interstitial H near the interface of SiO2 on Si0.75Ge0.25(001) strained to Si, 5.4 Å into the amorphous SiO2 from interface 1, bonded to 1 O at charge +1, bonded to 1 Si at charge -1
functional: DFT-HSE06
remark: one site in one model; a metastable level; this method missed its lab check
+1/0 CTL relative to the Si0.75Ge0.25 VBM: 0.83 eV
EC − Et (+1/0, Si0.75Ge0.25): 0.08 eV
(+1/0) charge transition level above the VBM of amorphous SiO2: 4.89 eV
Ec − E(+1/0), amorphous SiO2: 2.58 eV

Si vacancy near the interface of pseudomorphic Si0.75Ge0.25 on Si(001), 4.8 Å into the Si0.75Ge0.25 from interface 1, at a site bonded to 4 Si
functional: HISS
remark: one site in one model; a nearby site is lower; a lower state of another sort isn't counted; includes a wider rearrangement of the stack; the same calculation in HSE06 missed its lab check
0/-1 CTL relative to the Si0.75Ge0.25 VBM: 0.67 eV
-1/-2 CTL relative to the Si0.75Ge0.25 VBM: 0.97 eV

O vacancy with added 2 H near the interface of HfO2/SiO2 on Si0.75Ge0.25(001) strained to Si, 0.1 Å into the amorphous SiO2 from interface 1, the upper (001) face of Si0.75Ge0.25 against SiO2
functional: DFT-HSE06
remark: one site in one model; one charge is only metastable; the passivant doesn't stay bonded at the defect; this method missed its lab check
+1/0 CTL relative to the Si0.75Ge0.25 VBM: -2.36 eV